DFT results

Sn2PtSe6 in No. 12, P_{Se} (next to 1 Pt and 2 Sn), 1/18 substitution
functional: r²SCAN+rVV10
substitution energy: 1.5 eV

BeZn2Te3 in No. 156
functional: hybrid DFT (HSE06)
atomic volume: 27 Å³ per atom

ZrBr2I2 in No. 2, V_{Zr}^0, relative to the pure elements, supercell of 30 atoms
functional: r²SCAN+D3(BJ)
ΔEf: 8.0 eV

Y4BiAsTe2 in No. 10
functional: DFT (LDA)
density of electronic states g(E) within roughly 0.4 eV on either side of the Fermi level: 0.400 states/eV per atom

TiZrTaSe6 in No. 146, 2D form, layer count 2
functional: r²SCAN+D3(BJ)
mean nearest-neighbour distance: 2.588 Å
vertical height h between the lowest and highest atoms: 9.324 Å
average layer-to-layer distance: 6.170 Å

TiMnSb in P63/mmc, (11-20) surface, 4.5 Å film
functional: DFT-PBEsol
remark: doubtful
WF: 4.4 eV

TiTaPt2Cu4 in No. 25
functional: DFT (r2SCAN)
density of electronic states g(E) within roughly 0.4 eV on either side of the Fermi level: 0.610 states/eV per atom

ZrVSnSe6 in No. 8, 2D form, number of layers: 1
functional: r²SCAN+D3(BJ)
density of electronic states g(E) within roughly 0.2 eV on either side of the Fermi level: 0.308 states/eV per atom
largest single-site spin moment (m_max): 1.457 μ_B

MgYNiCu in No. 216, (110) facet, 11.4 Å thick film
functional: DFT (r2SCAN)
density of electronic states g(E) within roughly 0.2 eV on either side of the Fermi level: 0.699 states/eV per atom

Nb4Ir5Zn in No. 123
functional: DFT (r2SCAN)
formation energy per atom: -0.5 eV/atom

CsAsH2 in No. 8, (010) facet, 14.8 Å thick film
functional: SCAN+rVV10
calculated minimum direct band gap: 2.165 eV

Sr2PbO4-type cadmium stannate, Al_{Sn}, 1/4 substitution
functional: r²SCAN+rVV10
substitution energy: -1.0 eV

ordered AlAs0.5Sb0.5 in No. 12
functional: HSE12s
density of electronic states g(E) within roughly 0.4 eV on either side of the Fermi level: 0.317 states/eV per atom

Ba4SiCl4 in No. 12
functional: PET-MAD-S 1.6+D3(BJ) (machine-learned potential)
remark: without LO-TO splitting
highest-frequency Γ mode without LO–TO splitting: 248 cm^-1

Ca2MgAsBi in No. 36
functional: hybrid DFT (HSE06)
ρ: 4.477 g/cm^3
mean nearest-neighbour distance: 2.838 Å
lattice constant a: 4.452 Å
lattice constant b: 16.64 Å
lattice constant c: 7.776 Å
mean Bi–neighbor distance (8 nearest neighbors): 3.213 Å

rutile-type silica, Pt_{Si}, 1/16 substitution
functional: DFT (LDA)
remark: doubtful: it includes the strain energy of another functional's geometry
substitution energy: 7.3 eV

Ti5Ru4Pd in No. 123, V_{Pd}^0, supercell size: 40 atoms
functional: DFT (r2SCAN)
largest atomic shift in the host crystal: 0.086 Å

CrClBr2 in No. 12, 2D form, number of layers: 1
functional: LAK
ionization energy: 7.2 eV

Ga4Al2N3AsP2 in No. 146
functional: DFT-PBEsol
atomic volume: 16 Å³ per atom

Hf2TiRu4Al in No. 47
functional: DFT (r2SCAN)
density of electronic states g(E) within roughly 0.4 eV on either side of the Fermi level: 0.345 states/eV per atom
isotropic shear modulus μ (Hill approximation): 108.8 GPa
E_VRH: 279.5 GPa
ΔE_mix vs. Pmmm Hf3Ru4Al and Pmmm Ti3Ru4Al: 18.99 meV/atom
Poisson's ratio from the Hill-averaged bulk and shear moduli: 0.285
polycrystalline longitudinal sound velocity: 5.663 km s⁻¹

cobalt phosphoselenide in No. 198
functional: r²SCAN+rVV10
calculated minimum direct band gap: 1.447 eV

BaMgH4 in No. 63
functional: MS-B86bl
remark: doubtful: it includes the strain energy of another functional's geometry
formation energy per atom: -0.4 eV/atom

Y3PdNiCuAl3 in No. 143, Pd_{Al}^0, relative to the pure elements, supercell of 27 atoms
functional: OFR2
remark: doubtful: it includes the strain energy of another functional's geometry
ΔEf: -0.1 eV

Ti2MoC2Si in P3m1, Ge substituting for Si (6-fold site), 1 in 8
functional: r²SCAN+SOC
remark: doubtful: the cells may differ in a second way, such as a distortion that only some of them made, so their differences needn't come from the stated change
substitution energy: 0.1 eV

Mo3VS6Se2 in No. 156, Vac_{S}^0 (site 3 of 6), relative to the pure elements, supercell of 36 atoms
functional: DFT (LDA)
remark: doubtful: it includes the strain energy of another functional's geometry
ΔEf: 3.6 eV

CoGa2 in Cmcm, (001) surface, 12.1 Å film
functional: DFT (LDA)
remark: doubtful: it includes the strain energy of another functional's geometry
surface formation energy: 1.7 J/m2

In3Ga3As2Sb4 in No. 156, V_{Ga}^0 (site 3 of 3), supercell size: 36 atoms
functional: r²SCAN+D4
remark: doubtful
total spin moment ms of the cell: 0.410 μ_B
largest single-site spin moment (m_max): 0.063 μ_B

Hf8AgAu7In8 in No. 42, small pair separation
functional: r²SCAN+SOC
remark: doubtful: it includes the strain energy of another functional's geometry
pair association energy (negative favors association): -0.001 eV

ordered Ta0.25Nb0.75As0.5P0.5 in No. 8
functional: DFT (r2SCAN)
lattice constant a: 12.07 Å
lattice constant b: 3.391 Å
lattice constant c: 6.796 Å
ρ: 8.346 g/cm^3
mean nearest-neighbour distance: 2.554 Å
angle between the a and c axes of the conventional cell: 106.2 deg

Sc3Pd2Al3Si in No. 189, (10-10) facet, 12.2 Å thick film
functional: hybrid DFT (HSE06)
density of electronic states g(E) within roughly 0.2 eV on either side of the Fermi level: 0.314 states/eV per atom

ordered BaIn0.5Ga1.5Ge2 in No. 115, Cd_{In}, 1/4 substitution
functional: HSE12s
density of electronic states g(E) within roughly 0.4 eV on either side of the Fermi level: 0.273 states/eV per atom

filled skutterudite SrPt4Ge12
functional: r²SCAN+SOC
density of electronic states g(E) within roughly 0.4 eV on either side of the Fermi level: 0.457 states/eV per atom